Computed values

Formula	System	Theory	Remark	Result
bare wurtzite ZnO(101̄0)	ordered monolayer of the carboxylic acid C13H10O2 (R-COOH → RCOO* + H*, R = biphenyl-4-yl, H* on a surface anion)	optB88-vdW on rev-vdW-DF2 geometries	not checked against measurements; a small difference, which magnifies errors	incremental reaction energy per added molecule (2.39 → 2.98 nm⁻², negative if exothermic) -3.7 eV; incremental reaction energy per added molecule (2.98 → 3.98 nm⁻², negative if exothermic) -2.3 eV
bare θ-TaN(0001), ending in Ta	ordered monolayer of the carboxylic acid C9H18O2 (R-COOH → RCOO* + ½ H2, R = octyl)	rev-vdW-DF2	not checked against measurements; the uncoated surface has a lower, rebuilt form; a small difference, which magnifies errors; at one density or more, a carboxylate has bent over, and binds through its carbon too	incremental reaction energy per added molecule (3.84 → 4.48 nm⁻², negative if exothermic) -3.0 eV; incremental reaction energy per added molecule (4.48 → 5.38 nm⁻², negative if exothermic) -1.7 eV
bare GaN(10-10)	ordered monolayer of the sulfonic acid C10H5F17O3S (R-SO3H → RSO3* + H*, R = 1H,1H,2H,2H-perfluorodecyl, H* on a surface anion)	rev-vdW-DF2	not checked against measurements; a small difference, which magnifies errors	incremental reaction energy per added molecule (2.03 → 2.43 nm⁻², negative if exothermic) -4.1 eV; incremental reaction energy per added molecule (2.43 → 3.04 nm⁻², negative if exothermic) -4.9 eV
(111) face of bare platinum	ordered monolayer of the thiol C12H23F3S (R-SH → RS* + ½ H2, R = 12,12,12-trifluorododecyl)	r²SCAN+rVV10 on rev-vdW-DF2 geometries	not checked against measurements; a small difference, which magnifies errors	incremental reaction energy per added molecule (3.75 → 4.28 nm⁻², negative if exothermic) -2.0 eV; incremental reaction energy per added molecule (4.28 → 5.00 nm⁻², negative if exothermic) -1.5 eV
H-terminated Si(110) (one H per surface Si atom)	ordered monolayer of the alkene C12H7F17 (Si-H* + R-CH=CH2 → Si-CH2CH2R*, R = 1H,1H,2H,2H-perfluorodecyl)	BEEF-vdW on rev-vdW-DF2 geometries	not checked against measurements; a small difference, which magnifies errors	incremental reaction energy per added molecule (2.39 → 3.19 nm⁻², negative if exothermic) -2.1 eV
unfunctionalized RuAl(110)	ordered monolayer of the phosphonic acid C8H19O3P (R-PO(OH)2 → RPO3H* + ½ H2, R = octyl)	BEEF-vdW on rev-vdW-DF2 geometries	not checked against measurements; r2SCAN+rVV10's magnetism here may be an artefact; a small difference, which magnifies errors	incremental reaction energy per added molecule (3.19 → 3.99 nm⁻², negative if exothermic) -1.1 eV
bare RuO2(110)	ordered monolayer of C6H6O (R-OH → RO* + H*, R = phenyl, H* on a surface anion)	rev-vdW-DF2	not checked against measurements; r2SCAN+rVV10's magnetism here may be an artefact; a small difference, which magnifies errors; at one density or more, without spin, though the layer may be magnetic	incremental reaction energy per added molecule (2.55 → 3.40 nm⁻², negative if exothermic) -1.0 eV; incremental reaction energy per added molecule (3.40 → 5.10 nm⁻², negative if exothermic) -1.1 eV
clean rutile TiO₂(110)	ordered monolayer of the thiol C6H5F9S (R-SH → RS* + H*, R = 1H,1H,2H,2H-perfluorohexyl, H* on a surface anion)	r²SCAN+rVV10 on rev-vdW-DF2 geometries	not checked against measurements; sensitive to the slab's thickness; a small difference, which magnifies errors; at one density or more, protons moved, so the layer isn't quite the equation's product	incremental reaction energy per added molecule (2.61 → 3.49 nm⁻², negative if exothermic) -1.6 eV
(111) face of bare silver	ordered monolayer of the phosphonic acid C12H24F3O3P (R-PO(OH)2 → RPO3H* + ½ H2, R = 12,12,12-trifluorododecyl)	optB88-vdW on rev-vdW-DF2 geometries	not checked against measurements; a small difference, which magnifies errors	incremental reaction energy per added molecule (3.47 → 3.97 nm⁻², negative if exothermic) -3.3 eV; incremental reaction energy per added molecule (3.97 → 4.63 nm⁻², negative if exothermic) -2.3 eV
(111) face of bare rhodium	ordered monolayer of the carboxylic acid C7H5F9O2 (R-COOH → RCOO* + ½ H2, R = 1H,1H,2H,2H-perfluorohexyl)	optB88-vdW on rev-vdW-DF2 geometries	not checked against measurements; a small difference, which magnifies errors	incremental reaction energy per added molecule (2.30 → 2.68 nm⁻², negative if exothermic) -1.9 eV; incremental reaction energy per added molecule (2.68 → 3.22 nm⁻², negative if exothermic) -1.7 eV
H-terminated Ge(111) (one H per surface Ge atom)	ordered monolayer of the alkyne C8H6 (Ge-H* + R-C≡CH → Ge-CH=CHR*, R = phenyl)	optB88-vdW on rev-vdW-DF2 geometries	not checked against measurements; a small difference, which magnifies errors	incremental reaction energy per added molecule (3.61 → 4.81 nm⁻², negative if exothermic) -2.4 eV
(0001) face of bare rhenium	ordered monolayer of the thiol C6H6S (R-SH → RS* + ½ H2, R = phenyl)	optB88-vdW on rev-vdW-DF2 geometries	not checked against measurements; a small difference, which magnifies errors; at one density or more, a ring has leant over, and binds through its carbons	incremental reaction energy per added molecule (3.81 → 4.36 nm⁻², negative if exothermic) -1.3 eV